Computed values

Q: What does rev-vdW-DF2 give for the decomposition of surface-bound CH₂OH to surface-bound HCHO and hydrogen adatom on Rh(111)?
A: The length of the breaking O-H bond in the transition state is 1.48 angstrom, the ν‡ (magnitude of the imaginary frequency, fixed slab) is 840 cm^-1, the Q_ads^TS (Bader, net) is -0.24 e and the ZPVE correction to the forward barrier height is -0.22 eV.

Q: What does rev-vdW-DF2 give for the decomposition of surface-bound CH₃OH to surface-bound CH₃O and hydrogen adatom on Mo(110)?
A: The length of the breaking O-H bond in the transition state is 1.18 angstrom, the ν‡ (magnitude of the imaginary frequency, fixed slab) is 1087 cm^-1, the Q_ads^TS (Bader, net) is -0.36 e and the ZPVE correction to the forward barrier height is -0.18 eV.